{"formula": "BaSr2Zn9", "sg": "No. 166", "xc": "DFT-r2SCAN", "nearest neighbours (Zn–Zn) [Å]": 2.67, "nearest neighbours (Sr–Zn) [Å]": 3.30, "nearest neighbours (Ba–Zn) [Å]": 3.32}
{"formula": "Ce5YP6", "sg": "No. 12", "xc": "DFT-r2SCAN", "magnetisation [T]": 0.17, "spin polarisation at Fermi level [%]": 86}
{"formula": "CsNbNiSe3", "sg": "No. 11", "xc": "r2SCAN+rVV10", "nearest neighbours (Ni–Se) [Å]": 2.35, "nearest neighbours (Nb–Se) [Å]": 2.49, "nearest neighbours (Cs–Se) [Å]": 3.47}
{"formula": "Na2GaCrO4", "sg": "P2/m", "xc": "r2SCAN+U", "electron effective mass [m_e]": 1.60}
{"formula": "LiSr3As2H", "sg": "Pnma", "xc": "DFT-r2SCAN", "bulk modulus [GPa]": 42}
{"formula": "RbYPuCl6", "sg": "P-31c", "xc": "r2SCAN+rVV10", "electron effective mass [m_e]": 8.60}
{"formula": "BaAg2Nb2O7", "sg": "No. 44", "xc": "DFT-r2SCAN", "elastic constant (C11) [GPa]": 308, "elastic constant (C12) [GPa]": 111, "elastic constant (C13) [GPa]": 86.5, "elastic constant (C22) [GPa]": 197, "elastic constant (C23) [GPa]": 82.6, "elastic constant (C33) [GPa]": 131}
{"formula": "RbMgRu2O8", "sg": "No. 147", "xc": "DFT-r2SCAN", "theoretical band gap [eV]": 0.00}